wurtzite AlN, point defect Ag_Al, charge +1, 3 unpaired electrons by hybrid DFT (HSE06) (remark: from a small supercell, whose images affect the defect strongly) => distance from Ag to N (the 4 nearest N) 2.12 Å, stretching force constant between Ag and N (the 4 nearest N) 5.1 eV/Å²